Computed values

The etch step (*O)2SiF2 + H(g) → (*O)SiHF2 + *O• (H• breaking the Si-O back bond, from the Si side) on a-SiO2 surface at a coverage of 4.1 F nm⁻² (at a site with one Si that starts bonded to F at 1.56, F at 1.58, O at 1.60 and O at 1.61 Å, whose 1.60 Å bond breaks, 1.45 nm² cell) was studied in r2SCAN+rVV10 (remark: one patch of a glass that a learned potential made; one site of one small amorphous model; the surface is metastable, as it has a lower form), where its ZPE correction to the activation energy from the adsorbed state equals 0.10 eV, its zero-point correction to the barrier measured from the separated reactants equals 0.13 eV, its zero-point energy correction to the adsorption energy prior to reaction equals 0.03 eV and its ZPE correction to ΔE_rxn (product relative to separated reactants) equals 0.17 eV.

Within r2SCAN+rVV10, the etch step (*Si)SiF3 + HF(g) + NH3(g) → *SiH + NH3(g) + SiF4(g) (HF breaking the last Si-Si back bond, with NH3 as the proton's relay; once the site has reacted with 2 HF) on Si(100)(2×1)-H, one H atop each dimer atom (1.18 nm² cell) is found to have a zero-point correction to the activation barrier (from an intermediate) of 0.00 eV, a ΔZPE‡ (separated reactants → TS) of 0.24 eV, a zero-point vibrational energy correction to the coadsorption energy of both reactants before reaction of 0.16 eV and a ΔE_ZPE for the reaction, from isolated reactants to isolated products of 0.02 eV.